Simulation summary

At the r2SCAN level, BaPb in No. 194 (remark: doubtful) shows a density of electronic states g(E) within roughly 0.2 eV on either side of the Fermi level of 1.111 states/eV per atom and an average Fermi velocity of 4.080 10⁵ m/s.
At the PBEsol level, CrFeIr2 in No. 47 (+3% biaxial strain parallel to (001), zero out-of-plane strain) (remark: doubtful) shows a density of electronic states g(E) within roughly 0.2 eV on either side of the Fermi level of 1.051 states/eV per atom, an average Fermi velocity of 3.212 10⁵ m/s, a degree of spin polarisation around E_F of -8.70 %, a highest spin magnetic moment among all atomic sites of 2.559 μ_B, a magnetocrystalline anisotropy energy (MAE, easy axis positive) of -0.426 meV per atom and a MAE per unit volume (positive for easy-axis anisotropy) of -5.073 MJ/m³.
At the LDA level, Nb5MoCo4 in P4/mmm shows a density of electronic states g(E) within roughly 0.2 eV on either side of the Fermi level of 1.126 states/eV per atom.
According to LDA, TaPd3 in No. 59 has a density of electronic states g(E) within roughly 0.2 eV on either side of the Fermi level of 0.526 states/eV per atom.
According to rSCAN, CsHfI3 in No. 194 has a density of electronic states g(E) within roughly 0.2 eV on either side of the Fermi level of 0.545 states/eV per atom.
According to SCAN, Hf2Ru3N5 in No. 139 (keeping the Hf2Ti3N5 lattice) has a density of electronic states g(E) within roughly 0.2 eV on either side of the Fermi level of 0.349 states/eV per atom, a degree of spin polarisation around E_F of -46.63 % and a highest spin magnetic moment among all atomic sites of 1.067 μ_B.
According to r²SCAN+SOC, CuPo in No. 216 has a density of electronic states g(E) within roughly 0.2 eV on either side of the Fermi level of 0.570 states/eV per atom and an average Fermi velocity of 6.025 10⁵ m/s.
According to MS1, NiMo5Ir2 in No. 115 (keeping the TiMo5Ir2 lattice) has a density of electronic states g(E) within roughly 0.2 eV on either side of the Fermi level of 0.996 states/eV per atom.
At the PBEsol+SOC level, IrMn2Al3 in P4/mmm shows a density of electronic states g(E) within roughly 0.2 eV on either side of the Fermi level of 0.674 states/eV per atom, a highest spin magnetic moment among all atomic sites of 1.779 μ_B and a maximum magnitude of the site-projected orbital moment of 0.041 μ_B.
According to LDA, PdTaF6 in No. 225 has a density of electronic states g(E) within roughly 0.2 eV on either side of the Fermi level of 0.946 states/eV per atom.
According to r2SCAN, Ni3In in Pm-3m (+3.6% shear strain between [110] and [001]) has a density of electronic states g(E) within roughly 0.2 eV on either side of the Fermi level of 0.694 states/eV per atom, an average Fermi velocity of 2.958 10⁵ m/s, a degree of spin polarisation around E_F of -63.76 %, a highest spin magnetic moment among all atomic sites of 0.356 μ_B, a strain energy per atom of 5.775 meV per atom and a shearing stress (τ) of 4.011 GPa.
According to HSE06, Hf3V2C2N3 in R3m has a density of electronic states g(E) within roughly 0.2 eV on either side of the Fermi level of 0.303 states/eV per atom.
At the LDA level, Ir2Ni2Ge3Si in Pm (-1.5% biaxial strain in the (010) plane) shows a density of electronic states g(E) within roughly 0.2 eV on either side of the Fermi level of 0.270 states/eV per atom, a strain energy per atom of 4.300 meV per atom and a mean in-plane stress σ_∥ (positive = tensile) of -3.494 GPa.
According to AM05, Fe5Pt4Pd in No. 47 (P = 12 GPa) has a density of electronic states g(E) within roughly 0.2 eV on either side of the Fermi level of 0.625 states/eV per atom, a degree of spin polarisation around E_F of -35.16 % and a highest spin magnetic moment among all atomic sites of 2.795 μ_B.
According to WC, VCo2Pb in No. 139 (keeping the VCo2Ge lattice) has a density of electronic states g(E) within roughly 0.2 eV on either side of the Fermi level of 1.407 states/eV per atom, an average Fermi velocity of 1.485 10⁵ m/s, a degree of spin polarisation around E_F of 9.55 % and a highest spin magnetic moment among all atomic sites of 0.758 μ_B.
According to r²SCAN+rVV10, MoMnSe4 in No. 12 (keeping the CrMnSe4 lattice) has a density of electronic states g(E) within roughly 0.2 eV on either side of the Fermi level of 0.509 states/eV per atom, a degree of spin polarisation around E_F of 48.17 % and a highest spin magnetic moment among all atomic sites of 3.529 μ_B.
At the PBEsol level, FeMn5 in No. 123 (remark: doubtful) shows a density of electronic states g(E) within roughly 0.2 eV on either side of the Fermi level of 1.305 states/eV per atom, a degree of spin polarisation around E_F of -10.36 % and a highest spin magnetic moment among all atomic sites of 1.233 μ_B.
At the SG4 level, TiCu3Al in No. 63 shows a density of electronic states g(E) within roughly 0.2 eV on either side of the Fermi level of 0.441 states/eV per atom.
At the MS-B86bl level, SnTaMoS6 in No. 156 (P = 3 GPa) shows a density of electronic states g(E) within roughly 0.2 eV on either side of the Fermi level of 0.319 states/eV per atom.
At the r2SCAN level, Ti3Co2Au3 in P-62m (at 8 GPa) shows a density of electronic states g(E) within roughly 0.2 eV on either side of the Fermi level of 0.676 states/eV per atom.
According to HSE06, Zn2SnSiBi4 in I-4 has a density of electronic states g(E) within roughly 0.2 eV on either side of the Fermi level of 0.016 states/eV per atom.
At the SCAN+rVV10 level, Ta3Zr2Fe2 in No. 12 ((001) biaxial strain, ε = -1.2%) shows a density of electronic states g(E) within roughly 0.2 eV on either side of the Fermi level of 0.775 states/eV per atom.
According to r²SCAN+SOC, Al4SbSe3 in No. 139 has a density of electronic states g(E) within roughly 0.2 eV on either side of the Fermi level of 0.345 states/eV per atom.
At the LDA level, Hf3Ti3Ir2 in R32 shows a density of electronic states g(E) within roughly 0.2 eV on either side of the Fermi level of 1.205 states/eV per atom.